{"formula": "SnHf3O8", "sg": "P3m1", "case": "-0.8% biaxial strain in the (0001) plane", "xc": "SevenNet-0 (machine-learned potential)", "elastic strain energy [meV per atom]": 0.945, "mean biaxial stress (tension positive) [GPa]": -0.625}
{"formula": "MgCd₂ZnO₄", "sg": "P3m1", "case": "(101̄0) biaxial strain, ε = +1.2%", "xc": "PBEsol", "elastic strain energy [meV per atom]": 1.627, "mean biaxial stress (tension positive) [GPa]": 1.767}
{"formula": "Ba2SrZr2SnO9", "sg": "P3m1", "case": "-2% biaxial strain in the (0001) plane", "xc": "rigid-ion Morse (force field)", "elastic strain energy [meV per atom]": 11.28, "mean biaxial stress (tension positive) [GPa]": -6.444}
{"formula": "HfV₂MoN₄", "sg": "P2/m", "case": "(001) biaxial strain, ε = -1.6%", "xc": "SevenNet-l3i5 (machine-learned potential)", "elastic strain energy [meV per atom]": 7.715, "mean biaxial stress (tension positive) [GPa]": -8.447}
{"formula": "SiGe", "sg": "P3m1", "case": "+0.75% [11̄00]/[0001] shear strain", "xc": "Tersoff (force field)", "elastic strain energy [meV per atom]": 0.192, "tangential stress [GPa]": 0.386}
{"formula": "PbFe₂O₄", "sg": "Cc", "case": "+1.5% [010]/[001] shear strain", "xc": "CHGNet 0.3.0 (machine-learned potential)", "elastic strain energy [meV per atom]": 0.151, "tangential stress [GPa]": 0.177}
{"formula": "GaBP₂", "sg": "R3m", "case": "(0001) biaxial strain, ε = +2%", "xc": "r²SCAN", "elastic strain energy [meV per atom]": 9.404, "mean biaxial stress (tension positive) [GPa]": 4.594}
{"formula": "TaTi₄C₅", "sg": "R3̄m", "case": "(0001) biaxial strain, ε = -0.75%", "xc": "PET-MAD-S 1.6 (machine-learned potential)", "elastic strain energy [meV per atom]": 1.897, "mean biaxial stress (tension positive) [GPa]": -3.886}
{"formula": "ZrNbC₂", "sg": "R3̄m", "case": "uniaxially strained by +1.5% along [0001]", "xc": "SCAN", "remark": "doubtful: it includes the strain energy of another functional's geometry", "elastic strain energy [meV per atom]": 3.916}
{"formula": "Ca2Au2Pb", "sg": "P4/mbm", "case": "+2% uniaxial strain along [110]", "xc": "r²SCAN", "remark": "doubtful", "elastic strain energy [meV per atom]": 1.950}
{"formula": "Al₃P₂As", "sg": "P3m1", "case": "uniaxially strained by +1% along [0001]", "xc": "PBEsol", "elastic strain energy [meV per atom]": 0.932, "uniaxial stress σ (positive in tension) [GPa]": 1.456}
{"formula": "La₂YLuO₆", "sg": "P2₁/c", "case": "(001) biaxial strain, ε = +1%", "xc": "MACE-MPA-0 (machine-learned potential)", "elastic strain energy [meV per atom]": 2.203, "mean biaxial stress (tension positive) [GPa]": 2.313}